DFT results

formula & space group & system & functional & principal component of A(¹⁷O) with the smallest absolute value [MHz] & ¹⁷O A-tensor eigenvalue of intermediate magnitude [MHz] & ¹⁷O HFC principal value A_ii (greatest in magnitude) [MHz] & core-polarization contribution to the ¹⁷O isotropic hyperfine coupling constant [MHz] \\
\hline
baddeleyite-type hafnium(IV) oxide & - & (Sn_{Hf}–W_{Hf}) defect complex, charge +1, spin 1/2, about C1 symmetry, nucleus: O with 1 W at 1.97 Å and 2 Hf at 2.10 to 2.17 Å, 1.97 Å from the atom with the most spin & HSE06 hybrid DFT & 5.20 & 6.73 & -11.2 & 2.42 \\
α-aluminum(III) oxide & R-3c & (Mg_{Al}–N_{O}) defect complex, charge 0, spin 1, about C1 symmetry, nucleus: O with 4 Al at 1.86 to 1.99 Å, 2.58 Å from the atom with the most spin & HSE06 hybrid DFT & -1.25 & -1.32 & -16.2 & 3.79 \\